First-principles data

3R-indium monoselenide, Au(i) defect
functional: r²SCAN+rVV10
Bader charge of the Au atom in charge state +1: 0.05 e
Bader charge of the Au atom in charge state 0: -0.71 e
Bader charge of the Au atom in charge state -1: -0.82 e

H in place of one Ru atom 4.4 Å below the Ru(10-11) surface, H sits at the side of the vacancy, whose formation is included
functional: RPBE on rescaled rev-vdW-DF2 geometries
remark: the same calculation in rev-vdW-DF2 missed its lab check on pure metals
substitutional formation energy of H on the Ru site relative to ½ H2(g) and bulk Ru: 2.49 eV

anatase-based superlattice with TiO2 and ZrO2 layers parallel to the (001) plane, 2:1 layering, zero stress, C2/c, ideal-anatase axes labelled a ≤ b, monodomain at 0 K, strain held fixed
functional: DFT-LDA
remark: the same calculation in r2SCAN+rVV10 missed its lab check; one mode may be slightly unstable
smallest eigenvalue of the static dielectric tensor: 19.2
middle eigenvalue of the static dielectric tensor: 46.2
largest principal component of the total (electronic + ionic) static dielectric tensor: 54.4

gaseous SeMe(iPr), name: isopropyl(methyl)selenium
functional: binary-encounter-Bethe (BEB) theory on G0W0 levels//ωB97X-D3(BJ)
remark: not checked against measurements
electron-impact ionization rate constant (Maxwellian EEDF, T_e = 2 eV): 7.5e-16 m³/s
electron-impact ionization rate constant (Maxwellian EEDF, T_e = 3 eV): 4.9e-15 m³/s
electron-impact ionization rate constant (Maxwellian EEDF, T_e = 5 eV): 2.7e-14 m³/s
electron-impact ionization rate constant (Maxwellian EEDF, T_e = 10 eV): 1.3e-13 m³/s

the reaction Hf(N(CH3)2)2(Cp)* → Hf(N(CH3)2)2* + (Cp)* on Si-terminated HfSi(210) (axes b < c < a)
functional: harmonic transition-state theory on r²SCAN+rVV10//rev-vdW-DF2
remark: the same calculation in rev-vdW-DF2 missed its lab check on barriers; DFT didn't follow the whole path
log10 of the forward rate constant in s⁻¹ at 200 °C: -1.9
log10 of the forward rate constant in s⁻¹ at 300 °C: 0.9
log10 of the forward rate constant in s⁻¹ at 400 °C: 3.0
log₁₀(k_−1/s⁻¹), reverse step, per site with θ = 1 for each reacting adsorbate, T = 300 °C: 7.6

a-InZnO (In:Zn = 2:1), O atom (bonded to 4 In; to 3 In without the defect; 3.08 Å from the defect) at an O vacancy holding two H (charge +2; as one H on metal and a hydroxyl; the missing O was bonded to 3 In and 1 Zn; nearest metals In at 2.1 Å, In at 2.1 Å, In at 2.6 Å, Zn at 2.9 Å and In at 3.2 Å)
functional: r2SCAN meta-GGA
remark: not checked against measurements; a learned potential made the glass; without the cell's charged background, about 0.2 eV higher per unit of positive charge; with the core hole its sign may differ
initial-state contribution to the O 1s binding energy shift from the average over O atoms in the defect-free film: 0.17 eV
initial-state chemical shift of the O 1s XPS binding energy from the same atom's defect-free value: 0.34 eV

fluorinated wurtzite ZnO(10-10) slab, 11.9 F per nm², surface Zn atom (bonded to 2 F and O, and to I of the adsorbate; 1.3 Å below the adsorbate-free surface's top heavy atom) beside reacted SiH2I2 (split into FH2ISi (with F from the slab, with no bond to the surface) and I (on Zn)), 0.75 nm⁻² coverage
functional: HSE06 ΔSCF on r²SCAN+rVV10 geometries
remark: its lab check passed, but had no case like this; the surface is metastable, as it has a lower form; its calibration, in a metal, may not carry over; other products may be lower
binding energy E_b of the zinc 2p3/2 level with respect to the vacuum level of the surface without adsorbates (calibrated to one measured line): 1028.84 eV

alpha-alumina in R-3c, no. 167, (Y(Al)–H(i)) defect complex, charge 0, spin 1/2, about C1 symmetry, nucleus: Y with 6 O at 2.06 to 2.29 Å, part of the defect, 2.78 Å from the atom with the most spin
functional: DD-PBE0 on HSE06 geometries
remark: this charge is never the stable one
local spin population from Voronoi analysis: -0.002 electrons

nickel disilicide (NiSi2) in Fm-3m, no. 225, Ag solute, rich limits from the elemental reference phases or the onset of spontaneous vacancy formation, neglecting secondary compound phases
functional: RPBE on r²SCAN geometries
remark: the same calculation in r2SCAN missed its lab check; this route is in doubt
equilibrium E_a for Ni-vacancy-assisted diffusion from the ground-state site, Ni-rich: 7.79 eV
equilibrium activation energy for diffusion by the Si vacancy mechanism, relative to its most stable site (Ni-rich limit): 1.49 eV
equilibrium activation energy for diffusion by the Ni vacancy mechanism, relative to its most stable site (Si-rich limit): 5.44 eV
equilibrium E_a for Si-vacancy-assisted diffusion from the ground-state site, Si-rich: 1.95 eV

zinc-blende InP in F-43m, Ru on In's site, charge +1, atom: P with 1 Ru at 2.27 Å and 3 In at 2.63 Å, 2.3 Å from the defect
functional: PBEsol ΔSCF on r²SCAN geometries
remark: such values missed their lab check, which had only other elements; one k-point can split like atoms by about 0.3 eV
P 2p core-level shift relative to the perfect crystal: 0.51 eV

Ru diffusion in fcc Cu (bulk)
functional: DFT (PBEsol)
remark: the same calculation in r2SCAN missed its lab check
migration energy of the substitutional ruthenium–copper vacancy complex: 1.33 eV

an extra Be atom in amorphous TiB2, relaxed from the largest voids, mean over sites
functional: r2SCAN meta-GGA
remark: this method missed its lab check; a learned potential made the glass; the glass settled further at some sites; other atoms move most in some hops; single hops understate the barrier to diffusion
single-hop diffusion barrier, easiest hop: 0.85 eV
insertion energy at the transition state of the easiest hop, with respect to bulk Be: 0.84 eV

InGaZnO4 in the amorphous state, 13 O atoms (those within 4 Å of the defect) at an O vacancy holding one H (charge -1; as H on metal; the missing O was bonded to 1 In, 2 Ga and 1 Zn; nearest metals Zn at 1.9 Å, Ga at 1.9 Å, In at 2.5 Å, Ga at 2.9 Å and Ga at 3.1 Å)
functional: r2SCAN meta-GGA
remark: not checked against measurements; a learned potential made the glass; it may ionize in a larger cell; metals trap two of the electrons, and in HSE06 such forms are almost never as stable as charge +1; includes a lasting rearrangement of the glass; without the cell's charged background, about 0.2 eV higher per unit of positive charge
initial-state contribution to the mean oxygen 1s binding-energy shift from the same atoms in the absence of the defect: -0.03 eV

zirconium silicate (ZrSiO4) in I41/amd, no. 141, Ti(i) defect
functional: r2SCAN meta-GGA
remark: this charge state isn't settled
d_min(Ti–O), q = +1: 2.08 angstrom
d_min(Ti–O), q = 0: 2.09 angstrom

diamond-cubic Ge in Fd-3m, Bi on Ge's site next to Si on Ge's site, at the measured lattice, charge +1, C3v symmetry, local vibrational mode: the 2nd highest of 2, mainly a stretch of Bi-Si
functional: r2SCAN meta-GGA
harmonic vibrational wavenumber: 344 cm⁻¹
harmonic mode frequency ω (64-site supercell, Brillouin zone sampled at one point): 335 cm⁻¹
wavenumber ν̃ in the harmonic approximation (Si-30 replacing Si-28 on the defect's Si site): 334 cm⁻¹

gaseous SiMe3(OMe), name: methoxytrimethylsilane
functional: binary-encounter-Bethe (BEB) theory on G0W0 levels//ωB97X-D3(BJ)
remark: not checked against measurements
electron-impact ionization rate constant (Maxwellian EEDF, T_e = 2 eV): 2.8e-16 m³/s
electron-impact ionization rate constant (Maxwellian EEDF, T_e = 3 eV): 2.7e-15 m³/s
electron-impact ionization rate constant (Maxwellian EEDF, T_e = 5 eV): 2e-14 m³/s
electron-impact ionization rate constant (Maxwellian EEDF, T_e = 10 eV): 1.2e-13 m³/s

hybrid organosilica glass (SiCOH) with CH2 substituted for one in four bridging oxygens (simulation cell Si32C16O48H32), reaction Si-C + CH3OH → Si-OCH3 + H-C of one molecule with one Si-C bond, 3-bond average, typical sites
functional: PBE0-D3(BJ) on r²SCAN+rVV10 geometries
remark: barely checked against measurements; the glass is a bond-switching model; probably about 0.2 eV too low, to judge by coupled cluster on molecules
energy of the activated complex relative to the free gas and the bare glass: 1.93 eV
energy barrier relative to the most stable pre-reaction complex at the bond: 2.37 eV

bixbyite indium oxide in Ia-3, no. 206, (Al(In)–W(In)) defect complex, lowest-energy structure taken separately for each charge
functional: DD-r²SCAN
remark: not checked against measurements
lowest principal elastic dipole moment at charge +3 and E_F = E_v (positive sign: defect expands the lattice): -12.6 eV
elastic dipole tensor, middle principal component, q = +3, E_F at VBM, positive if the defect expands the lattice: -11.4 eV
largest principal value of the elastic dipole tensor in charge state +3 with the Fermi level at the VBM (positive for lattice expansion): -10.9 eV

near-interface Si vacancy, SiO2 on relaxed (001) Si0.5Ge0.5, depth in Si0.5Ge0.5 = 3.3 Å relative to interface 2, first-shell neighbours 2×Ge, 2×Si
functional: r2SCAN meta-GGA
remark: one site in one model; one charge is only metastable; a nearby site is lower; a lower state of another sort isn't counted; includes a wider rearrangement of the stack; the same calculation in HSE06 missed its lab check
+1/0 CTL relative to the Si0.5Ge0.5 VBM: -0.22 eV

wet chemical oxidation of the Si-Si bond in silicon (cluster model SiH2(OH)-SiF3) by aqueous HO2⁻, extra explicit H2O: 3, etchant: 1 mol/L, reaction type: multistep oxidation
functional: ωB97M-V/SMD//B3LYP-D4
remark: this method missed its lab check; counts from a minimum that may not be reached
in vacuo electronic energy contribution to the free energy of activation at 25 °C: 111.6 kJ/mol
solvation contribution to the Gibbs free energy of activation (implicit solvent, 25 °C): -34.5 kJ/mol
ΔZPVE term in ΔG‡ (25 °C): -14.0 kJ/mol
thermal enthalpy component of the free energy barrier at 25 °C: -3.3 kJ/mol

non-crystalline In–Ga–Zn oxide with [In]:[Ga]:[Zn] = 3:2:1, In atom (bonded to 5 O and 1 H; to 6 O without the defect; 2.36 Å from the defect) at an O vacancy holding one H (charge +1; as H on metal; the missing O was bonded to 3 In; nearest metals In at 2.0 Å, In at 2.5 Å, In at 3.2 Å, In at 3.3 Å and Ga at 3.5 Å)
functional: LAK on r²SCAN geometries
remark: such values missed their lab check, which had only other elements; a learned potential made the glass
indium-115 quadrupolar coupling C_Q: 222 MHz

scandium trialuminide (Al3Sc) in Pm-3m, no. 221, freestanding (111) thin film (t = 3.07 nm), slab of 13 atomic layers, ordered F adlayer (3.5 atoms/nm²) on the top surface
functional: RPBE on rescaled r²SCAN geometries
remark: this method missed its lab check on elements' work functions
electron work function W, mean of the top and bottom sides: 4.22 eV

bare GaN(10-10), one impact of a neutral 15 eV Ar atom, incident along the normal, on a line that passes 1.79 Å from N at the top and 1.80 Å from Ga 0.3 Å below the top, slab at 0 K, depths below the host's highest atom, negative above it
functional: r²SCAN molecular dynamics
remark: one trajectory, not a mean
potential energy gain after 204.3 fs: 4.91 eV

α-cristobalite SiO2(101) with 4.9 single silanols per nm², C atom (in a molecule with no bond to the surface; bonded to O and 3 C) of intact adsorbed tBuOH, coverage 0.61 per nm²
functional: HSE06 ΔSCF on r²SCAN+rVV10 geometries
remark: not checked against measurements
core-level C 1s binding-energy shift (relative to C bonded to O and 3 C in gaseous tBuOH): 0.28 eV

a-InGaO (In:Ga = 1:1), O atom (bonded to 3 In and 1 Ga; 3.95 Å from the defect) at an O vacancy holding one H (charge +1; as H on metal; the missing O was bonded to 1 In and 2 Ga; nearest metals Ga at 1.9 Å, In at 2.2 Å, Ga at 2.4 Å, Ga at 2.9 Å and Ga at 3.5 Å)
functional: r2SCAN meta-GGA
remark: such values missed their lab check; a learned potential made the glass
C_Q(¹⁷O): -1.63 MHz
EFG asymmetry parameter η: 0.76

metal–ferroelectric–metal stack (P4mm BaTiO3 (001) film, RuO2 (110) electrodes with O termination, short-circuited), 11 cation planes thick, ending in TiO2, rutile RuO2 strained to fit the film, abrupt single-domain model, polarity named as it started, planes counted from the interface that the polarization points away from
functional: r²SCAN+rVV10
remark: not checked against measurements; the film didn't stay uniform, so its phase and any polarization are only the starting ones
N(E_F) in cation plane 7: 7.7e-05 per eV per cation
N(E_F) in cation plane 8: 1.8e-05 per eV per cation
N(E_F) in cation plane 9: 0.0011 per eV per cation
N(E_F) in cation plane 10: 0.00098 per eV per cation
N(E_F) in cation plane 11: 0.066 per eV per cation

InSb (F-43m) with Zn on 1.56% of the In sites (2.3×10²⁰ cm⁻³), periodic array of neutral dopants, at the undoped r2SCAN+rVV10 lattice, no spin-orbit coupling
functional: r2SCAN meta-GGA
remark: not checked against measurements
valence band maximum relative to the Fermi level: 0.126 eV
depth of E_F below the CB edge: 0.237 eV

elementary step MoO2Cl2* → MoOCl2* + O* on the Si termination of Mo3Si(110) at 17.7 nm⁻² Mo precoverage, slab area 1.35 × 10⁻¹⁴ cm² per cell
functional: RPBE//rev-vdW-DF2
remark: the barrier may be far too high, as the path may not begin at the reactant's lowest pose; the clean surface's value is doubtful
difference in gas-referenced transition-state energy between the covered and clean surfaces (covered − clean): -4.52 eV

β-Si3N4(0001) with 6.0 NH2 and 6.0 NH per nm², band of the symmetric N-H stretch of weakly hydrogen-bonded NH2 bonded to Si (one mode per cell) at the reacting site after the step N-H* + Hf(NMe2)4 → N-Hf(NMe2)3* + HNMe2, 1.5 nm² cell
functional: r²SCAN+rVV10
remark: the product may have lower forms
average length of the stretching bonds: 1.011 angstrom
bond-projected interatomic force constant in Cartesian coordinates: 41.9 eV/Å²
d_HB(H···N): 2.34 angstrom

Al(CH3)2 on Al-terminated theta-phase CuAl2(001) with a preadsorbed chlorine density of 9.6 × 10¹⁴ atoms/cm², slab area 1.46 × 10⁻¹⁴ cm² per cell
functional: rev-vdW-DF2
remark: the surface itself rearranges; the layer rearranges into a lower form than its reference; the layer has a lower arrangement that the search missed; may include a further rebuilding of the surface
longest Al-C bond length in the adsorbate: 1.96 angstrom
adsorbate C–H bond length: 1.10 angstrom

bare Pt(111), Al atom (in C2H5Al; bonded to C, and to 3 Pt of the surface) of reacted AlEt3 (split into C2H5Al (on Pt) and 2 × C2H5 (on Pt)), coverage 0.94 per nm²
functional: r²SCAN ΔSCF on r²SCAN+rVV10 geometries
remark: its lab check passed, but had no case like this; its calibration, in a metal, may not carry over; other products may be lower
E_B(Al 2p3/2) (E_F = 0, calibrated to one experimental line): 72.28 eV

Ga2O3 in the amorphous state, Ga atom (bonded to 4 O; 2.81 Å from the defect) at an O vacancy holding one H (charge +1; as H on metal; the missing O was bonded to 3 Ga; nearest metals Ga at 1.9 Å, Ga at 2.0 Å, Ga at 2.4 Å, Ga at 2.8 Å and Ga at 3.6 Å)
functional: HSE06 on r²SCAN geometries
remark: such values missed their lab check; a learned potential made the glass
⁷¹Ga quadrupole coupling constant (C_Q): 6.4 MHz